Simulation summary

With optB86b-vdW, we obtain for Ta4NbVN6 (P-6, No. 174) a D(E) averaged from about 0.4 eV below to about 0.4 eV above EF of 0.183 states/eV per atom.

With MACE-MPA-0 (machine-learned potential), we obtain for WCoRh7 (Fmm2, No. 42) a K0 of 269 GPa.